## Ti2RhPtIn2 [P-6m2]
DFT (PBEsol) results
remark: without LO-TO splitting
highest phonon wavenumber at q = 0 (without LO–TO splitting): 254 cm-1

## CaCo2Si2 [#139], uniaxial [110] strain of +3%, laterally clamped
MACE-MPA-0 (machine-learned potential) results
remark: without LO-TO splitting
highest phonon wavenumber at q = 0 (without LO–TO splitting): 322 cm-1

## RhPt [P4/nmm]
DFT (PBEsol) results
remark: without LO-TO splitting
highest phonon wavenumber at q = 0 (without LO–TO splitting): 240 cm-1

## Sc2RuIr [#123]
BEEF-vdW results
remark: without LO-TO splitting
highest phonon wavenumber at q = 0 (without LO–TO splitting): 320 cm-1